At the r²SCAN+rVV10 level, the reaction Br* + H* → HBr(g) (recombinative desorption) at two top atoms that face each other across a trough (Si-Br and Ge-H) on otherwise H-terminated Si(110) (A_cell = 1.25 nm²) shows a zero-point correction to the reaction energy to the separated products of -0.08 eV.
At the r²SCAN+rVV10 level, the reaction PH2* + H* → PH* + H2(g) (elimination from an adsorbed fragment; the group's H leaves with the other site's H, and its P atom bonds to that site) at two bonded surface atoms (In-PH2 and As-H) on otherwise bare InAs(110) (in-plane supercell area 1.57 nm²) (remark: the surface rearranged as it relaxed) shows a zero-point energy correction to the reaction energy to the separated products of -0.13 eV.